Calculated properties

At the LAK on r2SCAN geometries level, a Ga atom (bonded to 4 O; 3.35 Å from the defect) at interstitial H (charge -1; as H on metal; nearest metals Zn at 1.6 Å, Zn at 1.7 Å, Ga at 3.3 Å, Zn at 3.4 Å and Zn at 3.5 Å) in amorphous gallium-zinc oxide (1:5 Ga:Zn) (remark: such values missed their lab check; a learned potential made the glass; usually not the lowest form at this charge; includes a lasting rearrangement of the glass) shows a ⁷¹Ga C_Q of 6.7 MHz.
At the r²SCAN level, a Ga atom (bonded to 5 O; 3.25 Å from the defect) at an O vacancy (charge 0; the missing O was bonded to 3 Ga; nearest metals Ga at 1.7 Å, Ga at 1.7 Å, Ga at 2.1 Å, Ga at 3.1 Å and Ga at 3.2 Å) in Ga2O3 (amorphous) (remark: such values missed their lab check; a learned potential made the glass) shows a ⁷¹Ga C_Q of 18.0 MHz and a η (EFG) of 0.03.
According to HSE06 on r2SCAN geometries, a Ga atom (bonded to 4 O; 3.70 Å from the defect) at an O vacancy holding one H (charge -1; as H on metal; the missing O was bonded to 3 Ga; nearest metals Ga at 1.5 Å, Ga at 1.7 Å, Ga at 2.1 Å, Zn at 3.6 Å and Ga at 3.6 Å) in amorphous gallium-zinc oxide (2:1 Ga:Zn) (remark: such values missed their lab check; a learned potential made the glass; metals trap two of the electrons) has a ⁷¹Ga C_Q of -23.4 MHz.
At the LAK on r2SCAN geometries level, a Ga atom (bonded to 4 O; 3.61 Å from the defect) (the lower in coupling of 2 such) at an O vacancy holding two H (charge +2; as one H on metal and a hydroxyl; the missing O was bonded to 4 In; nearest metals In at 2.1 Å, In at 2.2 Å, In at 2.5 Å, In at 2.6 Å and Ga at 3.6 Å) in amorphous In-Ga oxide (In:Ga = 2:1) (remark: such values missed their lab check; a learned potential made the glass) shows a ⁷¹Ga C_Q of 22.2 MHz.
According to HSE06 on r2SCAN geometries, a Ga atom (neighbours O at 1.83, 1.86 and 1.88 Å; H at 1.61 Å; nearest metal Ga at 3.05 Å; 1.61 Å from the defect) at an O vacancy holding two H (charge 0; as two H on metals; the missing O was bonded to 1 Ga and 2 Zn; nearest metals Ga at 1.9 Å, Zn at 1.9 Å, Zn at 2.1 Å, Zn at 3.1 Å and Ga at 3.3 Å) in amorphous multicomponent oxide with In, Ga and Zn cations in a mole ratio of 1:1:2 (remark: such values missed their lab check; a learned potential made the glass) has a ⁷¹Ga C_Q of -19.2 MHz and a η (EFG) of 0.53.
According to r²SCAN, a Ga atom (bonded to 5 O; 2.37 Å from the defect) at interstitial H (charge -1; as a hydroxyl; nearest metals Ga at 2.4 Å, Zn at 2.5 Å, Ga at 2.8 Å, In at 2.8 Å and Zn at 3.0 Å) in amorphous In-Ga-Zn oxide (In:Ga:Zn = 1:4:1) (remark: such values missed their lab check; a learned potential made the glass; metals trap two of the electrons, and in HSE06 such forms are almost never as stable as charge +1) has a ⁷¹Ga C_Q of 15.4 MHz and a η (EFG) of 0.23.
At the HSE06 on r2SCAN geometries level, a Ga atom (bonded to 4 O; 3.19 Å from the defect) at interstitial H (charge +1; as a hydroxyl; nearest metals Zn at 2.4 Å, Zn at 2.4 Å, Zn at 2.4 Å, Ga at 2.6 Å and Zn at 2.8 Å) in amorphous gallium-zinc oxide (1:2 Ga:Zn) (remark: such values missed their lab check; a learned potential made the glass; includes a lasting rearrangement of the glass) shows a ⁷¹Ga C_Q of -19.8 MHz.
According to r²SCAN, a Ga atom (bonded to 4 O; 3.10 Å from the defect) at an O vacancy (charge +2; the missing O was bonded to 3 Ga; nearest metals Ga at 2.2 Å, Ga at 2.6 Å, Ga at 2.6 Å, Ga at 3.1 Å and Ga at 3.2 Å) in amorphous In-Ga oxide (In:Ga = 1:2) (remark: such values missed their lab check; a learned potential made the glass; includes a lasting rearrangement of the glass) has a ⁷¹Ga C_Q of 27.1 MHz and a η (EFG) of 0.46.
At the LAK on r2SCAN geometries level, a Ga atom (bonded to 5 O at 1.89 to 2.01 Å) in amorphous gallium-zinc oxide (5:1 Ga:Zn) (non-defective cell, melt-quench realization 6) (remark: such values missed their lab check; a learned potential made the glass) shows a ⁷¹Ga C_Q of 12.9 MHz.
According to r²SCAN, a Ga atom (bonded to 4 O; 3.00 Å from the defect) at interstitial H (charge -1; as H on metal; nearest metals Ga at 1.6 Å, Ga at 2.3 Å, Ga at 2.4 Å, Ga at 2.8 Å and Ga at 3.0 Å) in amorphous indium-gallium oxide (1:5 In:Ga) (remark: such values missed their lab check; a learned potential made the glass; usually not the lowest form at this charge) has a ⁷¹Ga C_Q of -20.3 MHz and a η (EFG) of 0.85.
At the r²SCAN level, a Ga atom (bonded to 4 O; 3.44 Å from the defect) at interstitial H (charge -1; as H on metal; nearest metals In at 2.0 Å, In at 2.0 Å, Zn at 2.6 Å, Zn at 3.0 Å and Ga at 3.2 Å) in amorphous multicomponent oxide with In, Ga and Zn cations in a mole ratio of 5:1:3 (remark: such values missed their lab check; a learned potential made the glass; usually not the lowest form at this charge) shows a ⁷¹Ga C_Q of -7.6 MHz and a η (EFG) of 0.26.
At the r²SCAN level, a Ga atom (bonded to 4 O; to 5 O without the defect; 2.43 Å from the defect) at an O vacancy holding one H (charge +1; as H on metal; the missing O was bonded to 2 In and 2 Ga; nearest metals In at 2.1 Å, Ga at 2.2 Å, Ga at 2.4 Å, In at 2.5 Å and Zn at 2.9 Å) in amorphous In-Ga-Zn oxide (In:Ga:Zn = 2:3:1) (remark: such values missed their lab check; a learned potential made the glass) shows a ⁷¹Ga C_Q of 23.8 MHz and a η (EFG) of 0.36.